First-principles data

Q: What does r²SCAN give for Cu on the Si site at the Σ11 (113)[1-10] symmetric tilt grain boundary of fluorite-structured CoSi2 (solute coverage of 2.13 nm⁻²)?
A: The shortest Cu-Si distance is 2.24 Å, the shortest Cu-Co distance is 2.33 Å and the expansion normal to the boundary, relative to the clean one is -0.03 Å.